At the DFT-PBE level, InLi<sub>3</sub> (I4/mmm) shows a lattice constant a of 4.215 Å, a lattice constant c of 8.337 Å, a density of 3.041 g/cm³, a mean distance to the nearest neighbour of 2.964 Å and a shortest distance between two atoms of 2.964 Å.

At the DFT-PBE level, an In-for-Ge substitution (In<sub>Ge</sub>) (next to 2 Ge and 8 Mo) in Mo<sub>5</sub>Ge<sub>3</sub> (I4/mcm) (8.33% In) shows a lattice constant a of 9.948 Å, a lattice constant c of 5.018 Å, a mean distance from the doped site to its 10 nearest neighbours of 2.753 Å and a change in volume per atom of 1.622 %.

According to DFT-PBE, a Pb-for-In substitution (Pb<sub>In</sub>) in thortveitite-type indium germanate (1 in 6) has a lattice constant a of 6.856 Å, a lattice constant b of 9.012 Å, a lattice constant c of 4.997 Å, a mean distance from the doped site to its 6 nearest neighbours of 2.404 Å and a change in volume per atom of 1.663 %.

At the DFT-PBEsol level, an As-for-Ge substitution (As<sub>Ge</sub>) in antifluorite magnesium germanide (Fm-3m) (1 in 8) shows a lattice constant a of 6.362 Å, a mean distance from the doped site to its 8 nearest neighbours of 2.822 Å and a change in volume per atom of 0.042 %.